| compound | system | method | remark | activation energy for the domain wall to step through the defect (easier direction) [eV] | energy barrier for the domain wall to step through the defect in the harder direction [eV] | overall energy barrier for the domain wall to pass the defect, easier direction [eV] | highest overall energy barrier for domain-wall motion past the defect in the harder direction [eV] |
|---|---|---|---|---|---|---|---|
| Zn in place of Ga at the 180° domain wall on (21-30) in wurtzite GaN | an IDB* with a kink every 2½ cells, whose step moves those kinks, charge -1, one defect per 87 Å² of wall | r2SCAN on r2SCAN+rVV10 geometries | not checked against measurements; uncorrected for its images' field, which can attract the wall | 1.071 | 1.074 | 1.246 | 1.289 |